1. (010)-oriented ordered Ga0.5Al0.5N surface [#26], d_slab = 16.3 Å: PBE+D3(BJ) ionization energy 5.83 eV
2. (001)-oriented fcc nickel surface, d_slab = 3.5 Å: PBE E_surf 2.20 J/m²; vs measured: Ni (fcc, Fm-3m): mean surface energy = 1.8 J/m²
3. Li2PtH4 [I4/mmm], neutral H vacancy, 28-atom cell: LAK (remark: doubtful) calculated width of the largest electronic gap close to E_F 0.916 eV
4. Mo3Se4S2, ultrathin sheet: r2SCAN+rVV10 ionization energy 5.72 eV